Calculated properties

Compound & Space group & System & Method & Remark & Result \\
\hline
tetragonal Li2InBr3 & P-4m2, no. 115 & 4 GPa & LDA & without LO-TO splitting & highest zone-center phonon 479 cm⁻¹ \\
tetragonal LuY4 & I4/m, no. 87 & - & PBEsol & - & volume 30.1 Å³ per atom \\
rhombohedral TiSn2S3Se3 & R3, no. 146 & - & r²SCAN+D3(BJ) & - & theoretical smallest direct gap 0.754 eV \\
TiNi & Pmma & on the lattice of TiPd & PBEsol & - & density of states within about 0.2 eV of the Fermi level 1.212 states/eV per atom; mean Fermi velocity 2.559 10⁵ m/s \\